{"formula": "Pt5Co2Fe", "sg": "Amm2", "xc": "PBEsol+DMFT", "highest long-lived on-site d-electron moment in the paramagnetic (PM) phase [μ_B]": 2.802, "largest instantaneous d-shell moment m_inst [μ_B]": 2.966}